DFT results

| crystal | space group | system | theory | remark | ΔE_sub [eV] |
|---|---|---|---|---|---|
| CoPdSi | P4/nmm, no. 129 | Ge substituting for Si, 1 in 8 | PBEsol | - | 0.80 |
| Ni3In | P63/mmc, no. 194 | Si substituting for In, 1 in 6 | r2SCAN | - | -0.93 |
| MgNi4Zn | F-43m | Ag substituting for Zn, 1 in 4 | SG4 | - | 0.34 |
| geikielite (MgTiO3) | - | Ag substituting for Mg, 1 in 8 | r2SCAN | - | 6.90 |
| A15 Nb3In | - | Mo substituting for Nb, 1 in 24 | PET-OMat-S (machine-learned potential) | - | 0.13 |
| CoPd3Si4 | Pm | Au substituting for Co, 1 in 4 | HSE06 | doubtful: it includes the strain energy of another functional's geometry | 1.20 |
| Ti2MnSe6 | C2/m, no. 12 | In substituting for Ti, 1 in 6 | r²SCAN+rVV10 | - | 3.06 |
| Sc3CoGa3Ge2 | P31m | Cu substituting for Ge, 1 in 6 | LDA | doubtful: it includes the strain energy of another functional's geometry | 0.71 |
| PbSe2 | I4/mcm, no. 140 | Mn substituting for Pb, 1 in 8 | r2SCAN | - | 0.24 |
| Ge | P43212, no. 96 | Pd on a lattice site (site 1 of 2), 1 in 48 | vdW-DF | doubtful: it includes the strain energy of another functional's geometry | 0.68 |
| stannite Cu2HgGeS4 | I-42m | Nb substituting for Hg, 1 in 5 | PBEsol | - | 0.12 |
| ε-TaN | P-62m, no. 189 | Cl substituting for N, 1 in 18 | PBEsol | - | 6.34 |
| orthorhombic GdNiO3 | - | S substituting for O (4-fold site), 1 in 24 | r2SCAN | - | 3.63 |
| ZrNbAlC | P63mc, no. 186 | In substituting for Al, 1 in 8 | PET-OMAD-S (machine-learned potential) | - | 0.11 |
| TiNi2Cu | Pmmn | Nb substituting for Ti, 1 in 8 | r2SCAN | - | 0.57 |
| Sc5CCl8 | C2/m, no. 12 | I substituting for Cl (site 2 of 4), 1 in 16 | PET-OMAD-S (machine-learned potential) | - | 1.40 |